When CaLu2ZrTe6 [Fdd2] is calculated with G0W0 from r2SCAN (with r2SCAN's spin-orbit coupling added), the calculated min. direct gap (G0W0, incl. SOC) is 0.86 eV and the calculated G0W0+SOC direct–fundamental gap difference is 0.00 eV. When CsCd4As3 [P4/mmm] is calculated with G0W0 from r2SCAN (with r2SCAN's spin-orbit coupling added), the calculated min. direct gap (G0W0, incl. SOC) is 0.84 eV and the calculated G0W0+SOC direct–fundamental gap difference is 0.00 eV. When BiTaO4 [P2/c] is calculated with G0W0 from r2SCAN (with r2SCAN's spin-orbit coupling added), the calculated min. direct gap (G0W0, incl. SOC) is 3.92 eV and the calculated G0W0+SOC direct–fundamental gap difference is 0.34 eV. When TlBi15O8F32 [P1] is calculated with G0W0 from r2SCAN (with r2SCAN's spin-orbit coupling added), the calculated min. direct gap (G0W0, incl. SOC) is 4.98 eV and the calculated G0W0+SOC direct–fundamental gap difference is 0.01 eV. We ran G0W0 from r2SCAN (with r2SCAN's spin-orbit coupling added) on AgHfIrS4 [Imma] and found that its calculated min. direct gap (G0W0, incl. SOC) is 1.32 eV and its calculated G0W0+SOC direct–fundamental gap difference is 0.00 eV. We ran G0W0 from r2SCAN (with r2SCAN's spin-orbit coupling added) on CdZnGaAsS2 [P3m1] and found that its calculated min. direct gap (G0W0, incl. SOC) is 1.66 eV and its calculated G0W0+SOC direct–fundamental gap difference is 0.00 eV. When SiTeS [P2_1/c] is calculated with G0W0 from r2SCAN (with r2SCAN's spin-orbit coupling added), the calculated min. direct gap (G0W0, incl. SOC) is 3.26 eV and the calculated G0W0+SOC direct–fundamental gap difference is 0.00 eV. We ran G0W0 from r2SCAN on SiC [P6_3] and found that its calculated min. direct gap (G0W0, incl. SOC) is 3.74 eV and its calculated G0W0+SOC direct–fundamental gap difference is 0.09 eV. We ran G0W0 from r2SCAN (with r2SCAN's spin-orbit coupling added) on Ba3H5I [Cmcm] and found that its calculated min. direct gap (G0W0, incl. SOC) is 4.59 eV and its calculated G0W0+SOC direct–fundamental gap difference is 0.20 eV. We ran G0W0 from r2SCAN (with r2SCAN's spin-orbit coupling added) on SrBeBiH [P3m1] and found that its calculated min. direct gap (G0W0, incl. SOC) is 2.29 eV and its calculated G0W0+SOC direct–fundamental gap difference is 0.63 eV. We ran G0W0 from r2SCAN (with r2SCAN's spin-orbit coupling added) on Al5O6(AsO4) [Pmn2_1] and found that its calculated min. direct gap (G0W0, incl. SOC) is 7.42 eV and its calculated G0W0+SOC direct–fundamental gap difference is 0.00 eV. When ordered Mg0.5Cd0.5Te [P-4m2] is calculated with G0W0 from r2SCAN (with r2SCAN's spin-orbit coupling added), the calculated min. direct gap (G0W0, incl. SOC) is 2.53 eV and the calculated G0W0+SOC direct–fundamental gap difference is 0.00 eV.